DFT results

| crystal | case | functional | remark | result |
|---|---|---|---|---|
| NF3 adsorbed on Ge(100)-(2×1), with one OH and one H on each dimer, and every OH on the same side of the row | coverage 0.78 per nm², intact | r2SCAN+rVV10 | at best metastable, as a reacted form is lower in r2SCAN+rVV10 | adsorbate net charge from Bader analysis -0.03 e; change in vacuum level on adsorption -0.01 eV |
| a-Ga2O3 | reaction Ga-O + H2S → Ga-SH + H-O of one molecule with one Ga-O bond, one bond chosen as representative, 1.85 Å long, coordination 5 O at the attacked Ga and 2 Ga at the leaving O, angle at that O 126° | r2SCAN+rVV10 | a learned potential made the glass; other bonds change too; rough, as the saddle's unstable mode wasn't resolved; the attacked bond doesn't fully break | ZPE correction to the TS energy (relative to the gas-phase molecule and the empty glass) 0.10 eV |
| gaseous Cr(CO)4(SMe2) | name: tetracarbonyl(dimethyl sulfide)chromium | ωB97M-V//ωB97X-D3(BJ) | a ground state's spin is unsure | energy of the optimised cation relative to the vertically ionised molecule -0.41 eV |
| amorphous InGaZnO4 | Zn atom (bonded to 4 O; 3.92 Å from the defect) at an O vacancy (charge +2; the missing O was bonded to 1 In, 1 Ga and 2 Zn; nearest metals Zn at 2.2 Å, Zn at 2.4 Å, Ga at 2.5 Å, In at 2.6 Å and Ga at 3.5 Å) | HSE06 on r2SCAN geometries | such values missed their lab check; a learned potential made the glass | C_Q(⁶⁷Zn) -20.2 MHz |
| HfO2 (polar orthorhombic, Pca2_1) co-doped with La on 3.12% and Y on 3.12% of cation sites, with charge-compensating vacancies on 1.56% of the O sublattice | no applied stress, random alloy modelled by one Hf30LaYO63 SQS, single-domain, axis convention: 1 the longest axis, 3 parallel to P on the fluorite-referenced branch | HSE06 | not checked against measurements | piezoelectric coefficient d33 -1.9 pm/V; piezoelectric coefficient d31 -3.5 pm/V; piezoelectric coefficient d32 -2.1 pm/V; piezoelectric coefficient d15 -3.7 pm/V; piezoelectric coefficient d24 5.2 pm/V; substrate-clamped piezoelectric response d33,f along c -3.50 pm/V |
| hydroxylated In2O3(111) (bixbyite) carrying 3.4 bridging OH groups per nm² | etch step *In + *OH + HF(g) + NH3(g) → *In-F + H2O(g) + NH3(g) (HF turning OH into H2O, with NH3 as the proton's relay), simulation box with 1.78 nm² in-plane area | HSE06-D3(BJ)//r2SCAN+rVV10 | not checked against measurements; a higher saddle may lie on the way; the barrier may be largely the molecule's release from another site; the saddle covers only a later part of the step | activation energy Ea with respect to the adsorbed reactant state 0.31 eV; transition state energy ETS referenced to the free reactants -1.70 eV |
| Ca-doped rock-salt BaO (1 Ca replacing Ba in 16 formula units) | space group R3m, zero stress | PBEsol | not checked against measurements | calculated Eg 1.94 eV |
| adsorbate-free Cu2O(111) | reaction Cu* + HCl(g) + CO(g) → Cu vacancy holding 1 H + CuCl(CO)(g) at a top Cu atom (originally bonded to 1 O), periodic surface cell, 1.24 nm² in area | rev-vdW-DF2//r2SCAN+rVV10 | not checked against measurements; its electronic state is in doubt | ΔE_overall per atom removed -0.76 eV |